| Crystal | Symmetry | System | Theory | Remark | Result | measured |
|---|---|---|---|---|---|---|
| Cd4 S5 Zn1 | R3m | - | DFT-LDA | - | computed E$_{g}$ (direct) 0.857 eV | - |
| Ir1 Pt4 | I4/m | -1% uniaxial strain along [110] | MACE-MPA-0 (machine-learned potential) | - | energy difference ΔE with respect to the unstrained lattice 0.960 meV per atom; uniaxial stress σ (positive in tension) -2.021 GPa | - |
| Cu1 Mg1 Rb1 Se2 | Cmme | - | r²SCAN | - | lowest Γ-point phonon frequency excluding acoustic modes (imaginary reported as negative) -43.41 1/cm; average electronic part of the relative permittivity 4.409; long-wavelength refractive index n$_{∞}$ averaged over polarisation directions 2.100 | - |
| NaBa2AgBr6 | R3 | at 2 GPa | r²SCAN+D3(BJ)-ATM | doubtful | average electronic part of the relative permittivity 3.582; long-wavelength refractive index n$_{∞}$ averaged over polarisation directions 1.893; extraordinary minus ordinary refractive index -0.049 | - |
| Cd2 Hg3 S1 Te4 | Cm | -2.4% uniaxial strain along [010] | r²SCAN | - | energy difference ΔE with respect to the unstrained lattice 2.467 meV per atom; uniaxial stress σ (positive in tension) -0.989 GPa | - |
| Ba3Se2Te | P-3m1 | - | GGA-PBEsol | - | C$_{13}$ 28.15 GPa; C$_{33}$ 55.73 GPa; C$_{44}$ 29.95 GPa; polycrystalline Poisson's ratio ν (Hill average) 0.264; aggregate compressional wave velocity V$_{P}$ 3.546 km/s; polycrystalline transverse sound velocity 2.009 km/s | - |
| As4 Ca3 Cd2 Cu2 | P-3m1 | -2.25% biaxial strain in the (11-20) plane | GAM | - | lowest Γ-point phonon frequency excluding acoustic modes (imaginary reported as negative) 44.51 1/cm | - |
| La1 Rh2 Ti1 Zn1 | I-4m2 | - | GGA-PBEsol | - | N(E) within ~0.2 eV of E$_{F}$ 0.665 states/eV per atom; modulus of rigidity (Hill average) 21.35 GPa; E$_{VRH}$ 60.54 GPa; C$_{11}$ 148.1 GPa; C$_{12}$ 98.27 GPa; C$_{13}$ 112.4 GPa | - |
| Co3 Ni2 Pt1 | P4/mmm | on the lattice of PtNi2Al3 | BEEF-vdW | - | N(E) within ~0.2 eV of E$_{F}$ 1.667 states/eV per atom; spin polarisation near the Fermi level -82.87 %; maximum local spin moment 1.923 μB | - |
| Al1 Co2 Ta1 | P4/mmm | - | HSE | - | Debye temperature (elastic) 445.2 K | - |
| Mg1 Se2 Sn1 | P-3m1 | on the lattice of MgGeSe2 | N12-SX | - | computed E$_{g}$ (direct) 0.592 eV | - |
| In5 P4 Sb1 | Cm | - | GFN1-xTB (tight binding) | - | volume 27.8 Å^3/atom | - |
| Hg1 P2 Rb4 | R-3m | - | GAM | doubtful | low-frequency dielectric constant 8.7 | - |
| Fe1 Lu1 O3 | R-3c | - | HSE | doubtful | computed E$_{g}$ 2.00 eV | Fe1 Lu1 O3 (orthorhombic perovskite, Pnma): optical gap 2.06 eV (powder, UV-visible absorbance) |
| Na2Mg2SbAs | P4/nmm | 2 + 2 superlattice | r²SCAN+rVV10 | - | effective mass of electrons 0.18 m₀ | - |
| M'-LuTaO$_{4}$ | - | - | HSE | - | computed E$_{g}$ 5.68 eV | - |